Calculated properties

r2SCAN+rVV10//rev-vdW-DF2 run on CHCC* dissociation to CH* and C2* on the silicon-terminated (021) surface of C49-phase TiSi2 (a < c < b setting) (remark: the same calculation in rev-vdW-DF2 missed its lab check) finished: E_a from the adsorbed reactant = 1.68 eV